Computed values

We ran LDA on monoclinic (P21/c) HfO2 with Gd on 6.25% and Si on 3.12% of cation sites and compensating vacancies on 1.56% of O sites (stress-free, one quasi-random Hf29Gd2SiO63 cell) (remark: not checked against measurements; 4f levels left out) and found that its computed E_gap (counting any defect levels) is 3.92 eV.
We ran r2SCAN+rVV10 on the 180° domain wall on (21-30) in wurtzite CdS (an IDB* with a kink every 2½ cells, whose step moves those kinks, at -3% biaxial strain across the polar axis) (remark: not checked against measurements; small changes of the gap are unreliable) and found that its computed E_gap (of a single domain, on the supercell's k-mesh) is 1.51 eV, its computed E_gap (with the walls, on the supercell's k-mesh) is 1.55 eV, its E_VBM − E_VBM(single domain) is 0.02 eV and its ΔEc relative to a single domain is 0.05 eV.
We ran LDA on Pca2₁ ZrO2 with 6.25% Ti on the cation sites ((111) film at -1% biaxial strain, one quasi-random Zr30Ti2O64 cell) (remark: not checked against measurements) and found that its computed E_gap (counting any defect levels) is 3.08 eV.
When zinc blende Al0.75Sc0.25N with Zr on 12.5% of the cation sites and compensating vacancies on 4.17% of the cation sites (stress-free, one quasi-random Al28Sc12Zr6N48 cell) is calculated with r²SCAN (remark: the same calculation in HSE06 missed its lab check), the computed E_gap (counting any defect levels) is 1.93 eV.